Simulation summary

formula; space group; system; functional; remark; result
CdAs2(100); I4_122; outermost layer a half layer of Cd, subsurface As, from the bulk band edges; HSE06; -; ionization potential 4.65 eV
InGa2Sb3; Cc; Sb antisite on the In site; HSE06; further charges may be stable; "transition level above valence band (+2/+1) 0.38 eV; transition level below conduction band (+2/+1) 0.26 eV"
AsTeSe(11-2); C2/m; outermost layer AsTeSe, subsurface AsTeSe; r²SCAN+rVV10; -; tensile surface stress averaged over directions -0.2 N/m
Y0.5Gd0.5TaO4; C2/c; random solid solution; r2SCAN; -; "mixing energy 0.7 meV/atom; interaction parameter 0.017 eV per shared site; net spin moment 0.00 μB/atom; density 8.18 g/cm³; volume above Vegard's law 0.0 %"
AgAlGeO4; I-4; (110) surface, ending in O over Ge, from the bulk band edges; r2SCAN; -; ionization potential 7.50 eV
ZrAuIn; F-43m; H interstitial defect; r²SCAN with HSE06 band edges; -; "transition level above valence band (+1/0) 0.67 eV; transition level below conduction band (+1/0) 0.01 eV"
InSbO4; P2_1/c; O vacancy, 4e Wyckoff site, (x, y, z) = (0.17, 0.17, 0.37); r²SCAN with HSE06 band edges; further charges may be stable; emission width at 300 K (hole capture at charge +1) 0.62 eV
beta-ZrSi(010); -; outermost layer Si, subsurface Zr; r2SCAN; -; work function 4.50 eV
Ti2V2C3(001); C2/m; outermost layer V, subsurface C; r2SCAN; -; outer atoms move out from slab middle (V) -0.12 Å
NaCdAs; Pnma; O on As's site; HSE06; -; "transition level above valence band (+1/0) 0.23 eV; transition level below conduction band (+1/0) 0.00 eV"
AlN; -; Ti-on-Al substitution next to a Si-on-Al substitution; PBE0; -; "binding energy (positive if they attract) (Si_Al(+1) + Ti_Al(+1) → Si_Al–Ti_Al(+2)) -0.55 eV; binding energy (positive if they attract) (Si_Al(+1) + Ti_Al(0) → Si_Al–Ti_Al(+1)) 0.13 eV; binding energy (positive if they attract) (Si_Al(+1) + Ti_Al(-1) → Si_Al–Ti_Al(0)) 0.71 eV"
Y3O4Br; Cmcm; C on O's site, site 8f at 0 0.27 0.09; r²SCAN with HSE06 band edges; further charges may be stable; "zero phonon line (hole capture at charge 0) 3.24 eV; relaxation energy (hole capture at charge 0) 1.94 eV; mean phonon energy (hole capture at charge 0) 27 meV; lower bound on the Huang Rhys factor (hole capture at charge 0) 71.7; classical barrier to nonradiative capture (hole capture at charge 0) 0.22 eV; emission peak if radiative (hole capture at charge 0) 1.30 eV"